NbNi2Se3 in P21/m by DFT-PBEsol → dominant facet family's share of the equilibrium crystal shape (ECS) area 84 %, flatness of the Wulff construction 10.61, elongation of the equilibrium morphology 1.45